Mn3CuP2 (space group P-4m2)
functional: r²SCAN
net spin moment: 0.66 μB/atom

As7 K2 Rb1 (space group No. 2)
functional: r2SCAN+rVV10
heat of formation: -0.43 eV per atom